First-principles data

LDA predicts that titanium tin sulfide (TiSnS4) (I-4) has an enthalpy of formation of -0.75 eV/atom.